Calculated properties

MgO, gallium-on-magnesium substitution, charge 0, spin 1/2, about Oh symmetry, nucleus: Mg with 6 O at 2.10 Å, 5.95 Å from the atom with the most spin, mean of 12 alike
functional: HSE06 hybrid DFT
remark: this charge is never the stable one; the isotropic part lacks core polarization
principal ²⁵Mg hyperfine value (smallest in size): -0.96 MHz
principal ²⁵Mg hyperfine value (middle in size): -0.96 MHz
principal ²⁵Mg hyperfine value (largest in size): -1.02 MHz